With PBEsol+DMFT, we obtain for MnFe11Ir4 in Pm-3m (-1.6% biaxial strain in the (001) plane) a calculated band gap of 0.0 eV.
Calculations on C10H34N4Rb2O22P4 in #2 with r2SCAN yield a calculated band gap of 4.7 eV.
Calculations on Mn2Co4SiGe in #123 with r2SCAN yield a net spin moment of 1.3 μB/atom.
With PBEsol, we obtain for CuCdF5 in C2/m a volume of 13 Å3/atom.
With MACE-MPA-0 (machine-learned potential), we obtain for MgNiAgIn in P-42m a ΔE_f of -0.1 eV atom⁻¹.
With PET-MAD-S 1.6 (machine-learned potential), we obtain for ZrPd in #129 a C44 of 47.17 GPa, a Poisson's ratio (Hill) of 0.331, a polycrystalline longitudinal sound velocity of 4.078 km/s, an isotropic aggregate V_S of 2.050 km/s and a Debye characteristic temperature from elastic data of 256.8 K.
With r2SCAN, we obtain for γ′-tetracobalt nitride (biaxial ε_∥ = +1.5%, (001) plane) a volume of 10 Å3/atom.
Calculations on C5H8N4O4 in #9 (at 4 gigapascals) with r2SCAN+D4 yield an electron effective mass of 3.31 m₀.
Calculations on YPtAu4 in #216 with HSE06 (remark: without LO-TO splitting) yield an ω_max(Γ) of 239 cm-1.
Calculations on RuAgF6 in #148 ([0001] axis strained uniaxially by -1.2%) with HSE06 (remark: doubtful: the cell may not be fully relaxed) yield a ⟨ε_⊥⟩ of 1.036 %.
Calculations on Fe3Pt4Ga in #47 with PET-OMat-S (machine-learned potential) yield a ΔE_f of -0.3 eV atom⁻¹.
Calculations on RbCrSe2O8 in #147 (in the RbCrS2O8 lattice) with TASK yield a highest spin moment of any atom of 3.021 μB.
Calculations on HfZn3Ga3 in R-3m (-0.5% biaxial strain in the (0001) plane) with r2SCAN+SOC yield a volume of 18 Å3/atom.
Calculations on Na2TlCl5 in #107 with LDA yield an electron effective mass of 0.37 m₀.
With WC, we obtain for YZrFeGe2 in #12 a calculated band gap of 0.0 eV.
With optB86b-vdW+U, we obtain for C16H24Br4CuN2 in #5 a net spin moment of 0.0 μB/atom.
With PET-OMat-S (machine-learned potential), we obtain for La3In3Si in #44 a ΔE_f of -0.5 eV atom⁻¹.
Calculations on CuSbS in #31 (in the CuSbSe lattice) with r2SCAN-L yield a D(E) averaged from about 0.2 eV below to about 0.2 eV above E_F of 0.365 states/eV per atom.
Calculations on Pd3Al7 in #229 with SevenNet-l3i5 (machine-learned potential) yield a volume of 17 Å3/atom.
Calculations on LaOs2Hg2C in P4/mmm (on the lattice of LaOs2Zn2C) with r2SCAN yield an average nearest-neighbor distance ⟨d_NN⟩ of 2.315 angstrom and an average distance from the Hg site to its 5 nearest neighbors of 2.577 angstrom.
Calculations on VHf2Pt2S10 in #164 with r2SCAN+D3(BJ) yield a calculated band gap of 0.0 eV.
Calculations on Zr2WTiTe8 in C2/m with rev-vdW-DF2 yield a ΔE_f of -0.6 eV atom⁻¹.
Calculations on TiPt2CoGe2 in #187 (at 9 gigapascals) with PBEsol+DMFT yield a largest lasting magnetic moment of any d shell in the paramagnetic regime of 0.357 μB, a largest instantaneous d-shell magnetic moment of 1.660 μB and a quasiparticle mass enhancement 1/Z of 1.342.
Calculations on LiPt4PdSb in #123 with r2SCAN yield a density of 14.63 g/cm³, an average nearest-neighbor distance ⟨d_NN⟩ of 2.706 angstrom, a unit-cell parameter a of 3.897 angstrom, a cell length c of 7.588 angstrom and an average distance from the Li site to its 12 nearest neighbors of 2.752 angstrom.